* InScO3 (C2/m, No. 12), on the lattice of InGaO3: GGA-PBEsol mean nearest-neighbour distance 2.002 Å, average nearest-neighbor distance at the 6-coordinate Sc site 2.095 Å
* FeCoPtNi (Pmmm, No. 47), -2.4% biaxial strain in the (010) plane: GGA-PBEsol longest Co bond length in the first coordination shell 2.583 Å, strain perpendicular to the (010) plane 2.790 %